{"compound": "In3Al2P3Sb2", "space_group": "#44", "method": "AM05", "theoretical smallest direct gap [eV]": 0.426}
{"compound": "BaSrZnBi2", "space_group": "#36", "method": "r2SCAN meta-GGA", "theoretical smallest direct gap [eV]": 0.284}
{"compound": "C6H4Br2O2Se", "space_group": "#7", "system": "pressurized to 2 GPa", "method": "r2SCAN+D3(BJ)", "theoretical smallest direct gap [eV]": 3.122}
{"compound": "LaAuTe2", "space_group": "#58", "method": "HSE06 hybrid DFT", "theoretical smallest direct gap [eV]": 2.177}